1. Si3C (#156), (11-20)-oriented surface, film thickness 6.7 Å: DFT-PBEsol electron affinity 4.6 eV
2. VRh2Sn (I4/mmm), (100) surface, 8.0 Å film: DFT-PBEsol net magnetization 0.2 Bohr magnetons per atom